[hybrid DFT (HSE06)] Al6GaP4As3 (space group R3m), biaxial ε_∥ = +0.8%, (0001) plane: calculated direct band gap = 2.578 eV, E_strain = 1.543 meV/atom, mean in-plane stress σ_∥ (positive = tensile) = 1.490 GPa
[PET-OMat-S (machine-learned potential)] In8As3Sb5 (space group C222): average volume per atom = 26.5 Å³ per atom
[LAK] Ag2CuAl4 (space group R3m): calculated bandgap = 0.00 eV
[DFT-PBEsol] Ta2Cu3 (space group P4/nmm): D(E) averaged from about 0.2 eV below to about 0.2 eV above E_F = 0.743 states/eV per atom
[HSE06+D3(BJ)] Hf4ZrS10 (space group C2/m), strained +1.5% in shear between [010] and [001]: calculated direct band gap = 1.800 eV
[DFT-PBEsol] YAu4Ga (space group Cmmm): ΔH_f = -0.49 eV/atom
[HSE06@PBE] MgHgZnS3 (space group P3m1): calculated direct band gap = 1.931 eV
[MACE-MPA-0 (machine-learned potential)] Hf3Ta3In2 (space group I4mm) (remark: without LO-TO splitting): highest-frequency Γ mode without LO–TO splitting = 134 cm^-1
[WC] AgGaSe2 (space group R-3m): D(E) averaged from about 0.2 eV below to about 0.2 eV above E_F = 0.079 states/eV per atom
[hybrid DFT (HSE06)] SnTe (space group Pm-3m), at 2 GPa: calculated bandgap = 0.00 eV [experiment: SnTe (NaCl type, Fm-3m) at ambient pressure: band gap 0.3 eV]
[DFT (LDA)] FeTi2Si2 (space group P4/mbm) (remark: doubtful: it includes the strain energy of another functional's geometry): ΔH_f = -0.78 eV/atom
[hybrid DFT (HSE06)] Ti8NiHg3 (space group P4/mmm), in the unit cell of Ti8NiZn3: calculated bandgap = 0.00 eV
[DFT-PBEsol] Ca2IrGaO6 (space group C2/m): maximum spin magnetic moment on a single atom = 0.867 μB
[DFT-PBEsol] SrCaV2O7 (space group C2): bulk modulus = 69 GPa
[DFT-PBEsol] LuHOSe (space group P21/m): ΔH_f = -1.96 eV/atom
[rev-vdW-DF2] CO2 (space group R-3c): CBM effective mass = 0.72 m₀
[r²SCANh] Mg2HfZrN4 (space group P2/m): calculated bandgap = 2.12 eV
[DFT (r2SCAN)] CaZn5Se2Te4 (space group P3m1): CBM effective mass = 0.15 m₀
[GW (G₀W₀@HSE06)] GeBr4 (space group C2/c), P = 8 GPa: calculated direct band gap = 5.137 eV
[r²SCAN+D3(BJ)] Pd2SnS6 (space group C2/m): ΔH_f = -0.41 eV/atom
[hybrid DFT (HSE06)] SnO (space group Pca21), uniaxial [100] strain of +3% (remark: doubtful): CBM effective mass = 0.51 m₀
[EAM (force field)] CoCu3Ti3Al (space group C222): softest optical mode frequency at q = 0 (negative if unstable) = 70.57 cm^-1
[rVV10] IrSeBr (space group Pmmn): average volume per atom = 24.1 Å³ per atom
[TASK] C6H8N2O4S (space group P21/m): calculated bandgap = 4.48 eV